DFT-PBEsol predicts that CsRbSnBr3I3 (space group C2, monoclinic) has a formation energy from the elements of -1.23 eV atom⁻¹.

PET-OMat-S (machine-learned potential) predicts that neutral S_i in Mo2S3Se (space group P3m1, trigonal) (vs. pure elements, 24 atoms/cell) (remark: doubtful: it includes the strain energy of another functional's geometry) has a ΔE_f of 3.41 eV.

DFT (LDA) predicts that the (010) surface of CdBiS2Br (space group C2/m, monoclinic) (thickness t = 4.0 Å) has an ionization potential (IP) of 6.43 eV.

PET-OMat-S (machine-learned potential) gives the (001) surface of AuTeI (space group P21/c, monoclinic) (thickness t = 14.3 Å) a surface energy of 0.09 J/m².

DFT-r2SCAN gives Nb substituting for W in W (space group Im-3m) (12.5% Nb) a DOS within ~0.4 eV of E_F of 0.388 states/eV per atom.

DFT-PBE gives AuGaAl (space group F-43m, cubic) a bulk modulus B_0 of 88 GPa.

DFT (LDA) predicts that the (001) surface of Hf2Cd (space group I4/mmm, tetragonal) (thickness t = 6.9 Å) (remark: doubtful: it includes the strain energy of another functional's geometry) has a surface energy of 2.86 J/m².

PET-OMat-S (machine-learned potential) gives EuAlGa3 (space group I4mm) a formation energy from the elements of -0.42 eV atom⁻¹.